First-principles data

compound; space group; method; result
Zn2CrWO6; P21/c; r²SCAN+U; "me* (DOS) 0.81 m0; effective density of states for electrons at T = 300 K 1.8e+19 cm⁻³; splitting between the lowest CB and the next like-spin CB 0.49 eV; energy of the opposite-spin conduction band minimum above the CBM 0.67 eV; hole effective mass mh* 3.0 m0; hole density-of-states effective mass 3.4 m0"
C16H20S2Si2; P21/c; r²SCAN+rVV10; "me* (DOS) 3.3 m0; effective density of states for electrons at T = 300 K 1.5e+20 cm⁻³; gap to the next-higher conduction band 0.08 eV; hole effective mass mh* 16 m0; hole density-of-states effective mass 13 m0; VB effective density of states at 300 K 1.2e+21 cm⁻³"
Sr3Ce2HfAs6; C2/m; r²SCAN+rVV10; "me* (DOS) 15 m0; effective density of states for electrons at T = 300 K 1.4e+21 cm⁻³; gap to the next-higher conduction band 0.00 eV; hole effective mass mh* 0.91 m0; hole density-of-states effective mass 1.5 m0; VB effective density of states at 300 K 4.8e+19 cm⁻³"
As3GaO9; Cc; r²SCAN; "me* (DOS) 0.48 m0; effective density of states for electrons at T = 300 K 8.4e+18 cm⁻³; gap to the next-higher conduction band 1.67 eV; hole effective mass mh* 5.4 m0; hole density-of-states effective mass 6.4 m0; VB effective density of states at 300 K 4.1e+20 cm⁻³"
Bi4Ti3O12; C2/m; r²SCAN; "me* (DOS) 1.1 m0; effective density of states for electrons at T = 300 K 2.9e+19 cm⁻³; gap to the next-higher conduction band 0.08 eV; hole effective mass mh* 1.6 m0; hole density-of-states effective mass 2.0 m0; VB effective density of states at 300 K 6.9e+19 cm⁻³"
I5In4Rb; I4/m; r²SCAN+rVV10; "me* (DOS) 1.0 m0; effective density of states for electrons at T = 300 K 2.6e+19 cm⁻³; gap to the next-higher conduction band 0.34 eV; hole effective mass mh* 0.50 m0; hole density-of-states effective mass 1.4 m0; VB effective density of states at 300 K 4.2e+19 cm⁻³"
Cs4F12Mg3Sr; R-3m; r²SCAN; "me* (DOS) 0.46 m0; effective density of states for electrons at T = 300 K 7.8e+18 cm⁻³; gap to the next-higher conduction band 1.32 eV; hole effective mass mh* 41 m0; hole density-of-states effective mass 17 m0; VB effective density of states at 300 K 1.7e+21 cm⁻³"
Ca2O8SrV2; R-3m; r²SCAN; "me* (DOS) 5.3 m0; effective density of states for electrons at T = 300 K 3.1e+20 cm⁻³; gap to the next-higher conduction band 0.24 eV; hole effective mass mh* 2.7 m0; hole density-of-states effective mass 4.6 m0; VB effective density of states at 300 K 2.5e+20 cm⁻³"